Calculated properties

According to HSE06 ΔSCF on r2SCAN+rVV10 geometries, an N atom (in C9H17N2O3Zr; bonded to 2 C and Zr; accepting an H bond from O; one of 2 alike) of the adsorbed product of the step O-Zr(C5H5)(NMe2)2* + O3 → O-Zr(C5H5)(NMe2)(NMeCH2-OOOH)* (earlier: ZrCp(NMe2)3 binds at O-H and loses NMe2 as HNMe2) on low-cristobalite SiO₂ (101) facet terminated by single silanols at 4.9/nm² (0.61 nm⁻² coverage) (remark: not checked against measurements; the product may have lower forms) has a core-level N 1s binding-energy shift (relative to N bonded to 2 C and Zr in gaseous ZrCp(NMe2)3) of 0.82 eV.
According to HSE06 ΔSCF on r2SCAN geometries, the N vacancy next to Si-site Hf in β-silicon nitride (charge +1, on the N site with 3 Si at 1.73 Å, atom: N with 2 Si at 1.70 to 1.71 Å and 1 Hf at 1.98 Å, 2.0 Å from the defect) (remark: such values missed their lab check) has a core-level N 1s binding-energy shift (relative to the same site in the perfect crystal) of -0.20 eV and a core-level N 1s binding-energy shift (relative to the mean over N's sites in the perfect crystal) of -0.10 eV.